PBEsol+SOC run on TiCo2P2 (I4/mmm) finished: density of states within about 0.2 eV of the Fermi level = 0.707 states/eV per atom, largest spin moment on one atom = 0.365 μB, largest orbital moment on one atom, in size = 0.011 μB
PBEsol run on gold copper antimonide (Au₂CuSb) (P4/mmm) finished: density of states within about 0.2 eV of the Fermi level = 0.304 states/eV per atom, mean Fermi velocity = 8.223 10⁵ m/s